Simulation summary

compound & space group & case & theory & remark & E_surf [J/m²] \\
\hline
NaCoNi2O6 & C2/m & (100) surface, 9.3 Å film & HSE12s & doubtful: it includes the strain energy of another functional's geometry & 1.76 \\
VMoP2 & P-3m1 & (10-10) facet, slab thickness = 8.1 Å & MS1 & - & 1.74 \\